Computed values

PBE0-D3(BJ)//ωB97X-D3(BJ) gives the polar dissociation of an isolated ReO₂Br molecule to ReOBr⁺ and O⁻ by electron impact (remark: not checked against measurements) a thermochemical threshold at 0 K of 13.99 eV.